Simulation summary

interstitial oxygen in amorphous indium gallium zinc oxide (In:Ga:Zn = 3:2:1), at a site where it rests at charge 0 as a peroxide ion, with O bonded to Ga at 1.89 Å, Ga at 2.06 Å, and O bonded to Ga at 2.08 Å, In at 2.15 Å, In at 2.34 Å by HSE (remark: a learned potential made the glass; not checked against measurements, and a related check on crystals missed; one site in one model) → (-2/0) defect level above the top of the valence band 1.88 eV
isolated system of one neutral nickel atom and one neutral technetium atom, lowest electronic state found, classical scattering by the repulsive part of the potential, by centre-of-mass energy by scalar-relativistic r2SCAN (remark: not checked against measurements) → MTCS at 100 eV 3.72 Å², MTCS at 300 eV 2.40 Å², MTCS at 1000 eV 1.37 Å², MTCS at 3000 eV 0.745 Å²
reaction H<sub>2</sub>* + F* → HF* + H* on Mo(110) by RPBE//rev-vdW-DF2 (remark: not checked against measurements) → reaction energy E<sub>rxn</sub>, non-interacting separate adsorbates 0.51 eV
single Cu-for-Co substitution 3.8 Å under the terminating Si plane of CoSi<sub>2</sub>(111) by rev-vdW-DF2 → Cu z-coordinate relative to the top atoms of the clean slab (positive towards vacuum) -3.73 Å, shift of Cu from its lattice site 0.05 Å, shortest Cu–Si distance 2.39 Å, Bader charge on Cu -0.75 e, maximum host-atom displacement 0.14 Å
appearance of F⁺ from gaseous SiF(SH) under electron impact (co-products: Si(SH) + 2 e⁻) by CCSD(T)//ωB97X-D3(BJ) (remark: not checked against measurements) → minimum energy thermochemically required for the reaction at 0 K 23.45 eV
Cl at an interstitial site in amorphous Ga-Zn oxide (Ga:Zn = 1:5 at. ratio), at a site where it rests at charge -1 as a chloride ion, with Cl bonded to Zn at 2.36 Å, Zn at 2.60 Å, Zn at 2.82 Å, Fermi level at the conduction band minimum, against ½Cl2 by r²SCAN (remark: a learned potential made the glass; not checked against measurements; one site in one model) → defect formation energy E^f[X^q] for q = -1 -0.94 eV
cyclo[C(CH2CH3)(SiI3)CHCHCHCH] adsorbed on Ni-terminated δ-Ni2Si(100) (axes b < a < c) by rev-vdW-DF2 (remark: this method missed its lab check) → adsorption energy, with more negative values meaning stronger binding -2.07 eV, formation energy with CH<sub>4</sub>(g), SiH<sub>4</sub>(g), HI(g) and H<sub>2</sub>(g) as reference species 2.94 eV
Co at the Σ11 (113)[1-10] symmetric tilt grain boundary in fcc Rh, one solute atom per 0.84 nm² by GGA-PBEsol (remark: only its sign in r2SCAN was checked against measurements) → free-surface minus interface segregation energy per solute atom (Rice-Wang, negative = embrittling), with the solute at its as-cleaved surface site -0.03 eV
cubic PtSSb [P2<sub>1</sub>3], r2SCAN structure by LAK → Sharvin conductance per unit area through the (001) plane 0.237 ×10¹⁵ S/m², Sharvin conductance per unit area through the (110) plane 0.232 ×10¹⁵ S/m², Sharvin conductance per unit area through the (111) plane 0.232 ×10¹⁵ S/m²
gaseous Hf(CH2tBu)Cl3, name: trichloro(neopentyl)hafnium by ωB97X-D3(BJ) → hafnium–carbon distance (centre to ligand) 2.178 Å, hafnium–chlorine distance (centre to ligand) 2.334 Å, min ∠C-Hf-Cl 103 deg, largest carbon–hafnium–chlorine bond angle 111 deg, minimum Cl-Hf-Cl angle 110 deg, largest Cl–Hf–Cl bond angle 114 deg
V_O-2H complex in a-InGaZnO with In:Ga:Zn = 4:1:1, mean over sites by HSE (remark: a learned potential made the glass; not checked against measurements; in r2SCAN it would probably ionise first at some sites) → easiest single-hop barrier for hydrogen migration among the metal cations, charge state 0 0.90 eV
pristine W(110), tetrakis(ethylmethylamido)hafnium adsorbed on a full inhibitor layer of acetylacetone (enol) (bound by Hacac → C5H7O2* + ½ H2; 2.7 per nm²), 1.48 nm² cell by transition-state theory on r2SCAN+rVV10 (remark: not checked against measurements; with estimated vibrations) → Arrhenius E<sub>des</sub> for intact molecular desorption at 250 °C 0.78 eV, log10 A (s⁻¹), molecular desorption, 250 °C 20.4, lg(k<sub>des</sub>/s⁻¹), molecular desorption, T = 150 °C 11.1, lg(k<sub>des</sub>/s⁻¹), molecular desorption, T = 250 °C 12.9